Computed values

formula, symmetry, functional, density of electronic states g(E) within roughly 0.2 eV on either side of the Fermi level [states/eV per atom]
rock salt scandium mononitride, Fm-3m, LDA, 0.034